Relaxed structures from a DFT study of S on Se's site in MgZnSe2 (P-4m2)

They can include metastable forms and reference structures, such as a clean host or a free molecule. Learned potentials proposed many of the starting structures, and made any amorphous part.

A periodic cell (Mg12SSe23Zn12), relaxed in r2SCAN+rVV10:
48
Lattice="-4.0806 -8.1612 -5.8158 4.0806 -8.1612 5.8158 -8.1612 4.0806 5.8158" pbc="T T T"
Mg -4.075 -8.091 -5.754
Zn -6.042 -6.117 -2.97
Zn -2.111 -6.126 -2.958
Se -6.107 -8.146 -1.553
Se -2.017 -12.248 -1.507
Se -2.053 -8.153 -1.546
Se -6.105 -4.093 -1.548
Se -2.051 -4.095 -1.546
Mg -4.081 -8.163 -0.004
Mg -0.011 -8.166 -0.012
Mg -8.148 -4.091 -0.017
Mg -4.079 -4.083 -0.002
Mg 0.005 -12.314 0.065
S 0.004 -14.284 1.527
Se -4.079 -10.202 1.524
Se 0.013 -10.212 1.52
Se -8.158 -6.126 1.519
Se -4.087 -6.125 1.527
Se 0.006 -6.121 1.516
Se -8.189 -2.048 1.512
Se -4.093 -2.038 1.518
Se 0.004 -2.031 1.515
Zn -6.117 -10.203 2.915
Zn -2.03 -10.203 2.902
Zn -10.196 -6.133 2.908
Zn -6.127 -6.131 2.919
Zn -2.037 -6.121 2.899
Zn -6.141 -2.045 2.9
Zn -2.041 -2.036 2.898
Se -6.133 -12.235 4.311
Se -6.137 -8.172 4.314
Se -2.039 -8.162 4.287
Se 2.062 -8.152 4.308
Se -6.125 -4.082 4.291
Se -2.039 -4.078 4.283
Se -6.121 -0.002 4.285
Mg -4.079 -8.161 5.815
Mg 0.002 -8.155 5.811
Mg -4.079 -4.079 5.814
Mg 0.003 -4.078 5.807
Mg -8.169 0.004 5.801
Mg -4.069 0.003 5.797
Se -4.066 -6.119 7.343
Se 0.027 -6.114 7.341
Se -4.073 -2.034 7.333
Zn -6.109 -6.111 8.731
Zn -2.024 -6.114 8.732
Zn -6.114 -2.038 8.723

A periodic cell (Mg12SSe23Zn12, charge +2), relaxed in r2SCAN+rVV10:
48
Lattice="-4.0806 -8.1612 -5.8158 4.0806 -8.1612 5.8158 -8.1612 4.0806 5.8158" pbc="T T T"
Zn -6.632 -6.1 -2.569
Zn -2.074 -6.121 -2.368
Se -1.962 -12.271 -1.457
Se -6.127 -8.161 -1.512
Se -6.14 -4.037 -1.485
Se -2.03 -8.254 -1.388
Se -2.033 -3.983 -1.383
Mg -8.305 -4.135 -0.133
Mg -4.061 -12.206 -0.038
Mg -8.184 -8.14 0.046
Mg -12.086 -4.116 -0.032
Mg -4.112 -8.154 0.068
Mg 0.021 -8.179 0.131
Mg -4.111 -4.098 0.07
Mg 0.024 -4.075 0.131
Se -9.017 -2.009 1.233
Se -4.078 -10.216 1.515
Se -8.194 -6.051 1.493
Se -4.034 -6.113 1.549
Se -4.064 -2.027 1.536
Se 0.028 -10.263 1.596
Se 0.031 -6.128 1.613
Se 0.048 -1.985 1.592
Zn -6.153 -10.214 2.804
Zn -6.121 -6.059 2.786
Zn -2.064 -10.178 2.873
Zn 2.064 -10.153 2.948
Zn -2.011 -2.06 2.904
Zn -10.158 -6.171 2.954
Zn -2.015 -6.126 2.962
Zn -5.657 -2.033 3.292
Se -6.149 -12.312 4.086
Se -6.173 -8.113 4.076
Se -2.036 -8.199 4.316
Se -6.174 -4.107 4.296
Se -2.047 -4.071 4.301
Se -6.161 0.045 4.299
Se 2.123 -8.143 4.363
Mg -4.201 -8.064 5.606
Mg 0.031 -8.185 5.787
Mg -8.014 -8.128 5.786
Mg -4.092 -4.122 5.817
S -7.229 -10.201 7.05
Se -4.148 -6.192 7.291
Se -0.011 -6.127 7.265
Se -4.124 -2.059 7.291
Zn -2.09 -6.183 8.571
Zn -6.073 -2.044 8.773

A periodic cell (Mg24SSe47Zn24), relaxed in r2SCAN+rVV10:
96
Lattice="0 8.1612 11.6317 8.1612 -12.2419 0 8.1612 12.2419 0" pbc="T T T"
Mg 4.082 -4.083 0
Mg 12.243 -4.082 0.002
Mg 8.162 4.084 -0.001
Mg 8.162 8.176 0.001
Mg 8.163 -12.165 0.059
Mg 8.164 -8.238 0.059
S 8.16 -10.202 1.534
Se 8.161 -6.148 1.521
Se 8.162 -2.05 1.521
Se 4.08 -2.04 1.524
Se 12.244 -2.039 1.525
Se 4.054 2.039 1.527
Se 8.164 2.039 1.524
Se 12.271 2.04 1.524
Se 4.081 6.119 1.529
Se 8.164 6.129 1.525
Se 12.245 6.12 1.527
Se 8.163 10.227 1.52
Zn 6.125 -6.122 2.908
Zn 10.198 -6.124 2.907
Zn 6.122 -2.043 2.904
Zn 10.203 -2.043 2.905
Zn 1.966 2.039 2.86
Zn 6.11 2.04 2.899
Zn 10.215 2.041 2.901
Zn 14.357 2.039 2.86
Zn 6.123 6.121 2.908
Zn 10.204 6.12 2.908
Zn 6.125 10.201 2.904
Zn 10.2 10.2 2.905
Se 6.123 -4.082 4.29
Se 10.205 -4.083 4.289
Se 2.027 0.012 4.268
Se 6.118 -0.001 4.284
Se 10.204 -0.001 4.284
Se 14.297 0.01 4.27
Se 2.03 4.065 4.271
Se 6.116 4.079 4.287
Se 10.207 4.08 4.29
Se 14.298 4.067 4.272
Se 6.122 8.162 4.29
Se 10.205 8.161 4.291
Mg 8.164 -4.079 5.816
Mg 4.07 0.005 5.804
Mg 8.16 -0.002 5.811
Mg 12.252 0.006 5.803
Mg 0.002 4.086 5.817
Mg 4.07 4.072 5.812
Mg 8.161 4.075 5.814
Mg 12.255 4.073 5.811
Mg 4.081 8.163 5.82
Mg 8.162 8.161 5.816
Mg 12.245 8.162 5.819
Mg 8.161 12.24 5.814
Se 8.162 -6.117 7.346
Se 8.163 -2.04 7.344
Se 4.088 2.033 7.349
Se 8.163 2.034 7.342
Se 12.238 2.034 7.348
Se 4.07 6.118 7.344
Se 8.164 6.119 7.338
Se 12.257 6.118 7.345
Se 4.081 10.209 7.34
Se 8.162 10.201 7.342
Se 12.245 10.208 7.34
Se 8.162 14.283 7.339
Zn 6.123 -2.039 8.729
Zn 10.203 -2.04 8.73
Zn 6.13 2.029 8.735
Zn 10.196 2.031 8.735
Zn 2.034 6.125 8.738
Zn 6.12 6.115 8.717
Zn 10.206 6.116 8.718
Zn 14.292 6.128 8.74
Zn 6.121 10.201 8.722
Zn 10.204 10.201 8.722
Zn 6.122 14.281 8.723
Zn 10.203 14.281 8.722
Se 6.141 -0.011 10.127
Se 10.186 -0.009 10.124
Se 2.042 4.077 10.108
Se 6.122 4.078 10.105
Se 10.205 4.079 10.106
Se 14.283 4.078 10.108
Se 2.023 8.169 10.122
Se 6.122 8.157 10.101
Se 10.205 8.158 10.1
Se 14.303 8.173 10.125
Se 6.121 12.241 10.106
Se 10.203 12.241 10.105
Mg 8.163 4.063 11.63
Mg 4.08 8.162 11.627
Mg 8.163 8.157 11.628
Mg 12.245 8.164 11.628
Mg 4.079 12.24 11.63
Mg 12.245 12.242 11.629

A periodic cell (Mg12SSe23Zn12), relaxed in HSE06:
48
Lattice="-4.0806 -8.1612 -5.8158 4.0806 -8.1612 5.8158 -8.1612 4.0806 5.8158" pbc="T T T"
Mg -4.075 -8.091 -5.754
Zn -6.042 -6.117 -2.968
Zn -2.111 -6.127 -2.958
Se -2.018 -12.248 -1.502
Se -2.053 -8.153 -1.541
Se -6.107 -8.146 -1.548
Se -6.104 -4.092 -1.542
Se -2.051 -4.095 -1.54
Mg -8.149 -8.159 -0.019
Mg -4.082 -8.164 -0.004
Mg -0.011 -8.166 -0.011
Mg -8.147 -4.091 -0.018
Mg -4.08 -4.083 -0.002
Mg 0.005 -12.314 0.065
S 0.003 -14.284 1.522
Se -4.078 -10.202 1.519
Se 0.012 -10.212 1.515
Se -8.158 -6.127 1.514
Se -4.086 -6.125 1.521
Se 0.005 -6.121 1.512
Se -8.189 -2.049 1.507
Se -4.092 -2.039 1.513
Se 0.002 -2.031 1.51
Zn -6.117 -10.202 2.913
Zn -2.03 -10.203 2.904
Zn -10.197 -6.133 2.908
Zn -6.127 -6.131 2.918
Zn -2.037 -6.121 2.901
Zn -6.141 -2.044 2.899
Zn -2.041 -2.036 2.9
Se -6.132 -12.234 4.315
Se -6.136 -8.171 4.318
Se -2.038 -8.162 4.292
Se 2.062 -8.152 4.314
Se -6.125 -4.081 4.295
Se -2.039 -4.078 4.289
Se -6.121 -0.001 4.289
Mg -4.078 -8.161 5.814
Mg 0.001 -8.155 5.811
Mg -4.078 -4.08 5.814
Mg 0.002 -4.078 5.808
Mg -8.168 0.004 5.801
Se -4.066 -6.119 7.337
Se 0.028 -6.115 7.335
Se -4.074 -2.034 7.327
Zn -6.109 -6.112 8.731
Zn -2.023 -6.113 8.731
Zn -6.115 -2.038 8.723

A periodic cell (Mg12SSe23Zn12, charge +2), relaxed in HSE06:
48
Lattice="-4.0806 -8.1612 -5.8158 4.0806 -8.1612 5.8158 -8.1612 4.0806 5.8158" pbc="T T T"
Zn -6.643 -6.104 -2.553
Zn -2.079 -6.119 -2.376
Se -1.952 -12.27 -1.451
Se -6.124 -8.173 -1.499
Se -6.141 -4.03 -1.473
Se -2.029 -8.253 -1.378
Se -2.031 -3.983 -1.372
Mg -8.31 -4.142 -0.134
Mg -4.057 -12.205 -0.044
Mg -8.185 -8.139 0.043
Mg -12.081 -4.119 -0.032
Mg -4.109 -8.157 0.073
Mg 0.021 -8.179 0.132
Mg -4.108 -4.096 0.074
Mg 0.024 -4.074 0.135
Se -9.035 -2.01 1.203
Se -4.082 -10.221 1.507
Se -8.196 -6.056 1.487
Se -4.035 -6.115 1.544
Se -4.065 -2.023 1.53
Se 0.028 -10.262 1.587
Se 0.031 -6.128 1.602
Se 0.053 -1.984 1.582
Zn -6.159 -10.215 2.798
Zn -6.124 -6.063 2.789
Zn -2.064 -10.175 2.87
Zn 2.063 -10.158 2.946
Zn -2.005 -2.063 2.901
Zn -10.157 -6.169 2.957
Zn -2.013 -6.126 2.96
Zn -5.654 -2.032 3.305
Se -6.151 -12.306 4.093
Se -6.173 -8.122 4.087
Se -2.04 -8.197 4.325
Se -6.178 -4.113 4.308
Se -2.048 -4.071 4.309
Se -6.164 0.051 4.314
Se 2.131 -8.148 4.368
Mg -4.206 -8.057 5.607
Mg 0.035 -8.182 5.782
Mg -8.009 -8.124 5.786
Mg -4.094 -4.119 5.816
S -7.214 -10.2 7.029
Se -4.144 -6.186 7.286
Se -0.009 -6.123 7.257
Se -4.13 -2.057 7.281
Zn -2.087 -6.182 8.575
Zn -6.077 -2.045 8.773

A periodic cell (Mg12SSe23Zn12, charge +2), relaxed in DD-RSH-CAM with forces of up to 0.15 eV/Å left:
48
Lattice="-4.0806 -8.1612 -5.8158 4.0806 -8.1612 5.8158 -8.1612 4.0806 5.8158" pbc="T T T"
Zn -6.63 -6.101 -2.559
Zn -2.079 -6.119 -2.376
Se -6.125 -8.176 -1.484
Se -6.142 -4.025 -1.453
Se -1.95 -12.274 -1.431
Se -2.029 -8.257 -1.362
Se -2.032 -3.979 -1.357
Mg -8.311 -4.138 -0.132
Mg -4.057 -12.207 -0.043
Mg -8.184 -8.14 0.045
Mg -12.076 -4.118 -0.032
Mg -4.11 -8.161 0.073
Mg 0.02 -8.182 0.133
Mg -4.108 -4.092 0.075
Mg 0.024 -4.07 0.135
Se -9.049 -2.009 1.185
Se -4.082 -10.223 1.494
Se -8.197 -6.055 1.47
Se -4.035 -6.115 1.527
Se -4.073 -2.021 1.517
Se 0.03 -10.264 1.573
Se 0.029 -6.128 1.584
Se 0.057 -1.983 1.568
Zn -6.16 -10.216 2.797
Zn -6.125 -6.06 2.788
Zn -2.063 -10.176 2.871
Zn -2.005 -2.062 2.898
Zn 2.064 -10.155 2.95
Zn -10.155 -6.172 2.96
Zn -2.013 -6.128 2.96
Zn -5.668 -2.03 3.299
Se -6.148 -12.311 4.103
Se -6.173 -8.12 4.096
Se -2.042 -8.199 4.343
Se -6.178 -4.116 4.325
Se -2.048 -4.071 4.322
Se -6.163 0.057 4.331
Se 2.134 -8.144 4.389
Mg -4.207 -8.058 5.607
Mg 0.035 -8.181 5.783
Mg -8.005 -8.125 5.787
Mg -4.093 -4.122 5.816
S -7.21 -10.199 7.016
Se -0.001 -6.123 7.243
Se -4.147 -6.187 7.27
Se -4.132 -2.059 7.264
Zn -2.087 -6.185 8.569
Zn -6.079 -2.046 8.772

A periodic cell (Mg12SSe23Zn12), relaxed in DD-RSH-CAM:
48
Lattice="-4.0806 -8.1612 -5.8158 4.0806 -8.1612 5.8158 -8.1612 4.0806 5.8158" pbc="T T T"
Mg -4.075 -8.091 -5.754
Zn -6.042 -6.117 -2.968
Zn -2.111 -6.127 -2.958
Se -2.017 -12.249 -1.49
Se -2.053 -8.153 -1.529
Se -6.107 -8.146 -1.535
Se -6.104 -4.092 -1.53
Se -2.051 -4.095 -1.528
Mg -4.081 -8.164 -0.004
Mg -0.011 -8.166 -0.011
Mg -8.147 -4.091 -0.017
Mg -4.079 -4.083 -0.002
Mg 0.005 -12.314 0.065
S 0.003 -14.284 1.51
Se -4.079 -10.202 1.507
Se 0.012 -10.212 1.502
Se -8.158 -6.127 1.501
Se -4.087 -6.125 1.509
Se 0.005 -6.121 1.499
Se -8.19 -2.049 1.494
Se -4.092 -2.039 1.5
Se 0.003 -2.031 1.497
Zn -6.117 -10.202 2.914
Zn -2.03 -10.203 2.904
Zn -10.197 -6.133 2.908
Zn -6.127 -6.13 2.918
Zn -2.037 -6.121 2.901
Zn -6.141 -2.043 2.899
Zn -2.041 -2.036 2.9
Se -6.133 -12.234 4.328
Se -6.136 -8.171 4.331
Se -2.038 -8.162 4.305
Se 2.062 -8.152 4.326
Se -6.125 -4.081 4.308
Se -2.039 -4.078 4.302
Se -6.121 -0.001 4.302
Mg -4.079 -8.161 5.814
Mg 0.002 -8.155 5.811
Mg -4.078 -4.08 5.814
Mg 0.003 -4.079 5.808
Mg -8.168 0.004 5.801
Mg -4.069 0.002 5.797
Se -4.066 -6.119 7.324
Se 0.027 -6.115 7.323
Se -4.074 -2.034 7.315
Zn -6.11 -6.112 8.731
Zn -2.024 -6.112 8.731
Zn -6.115 -2.038 8.723
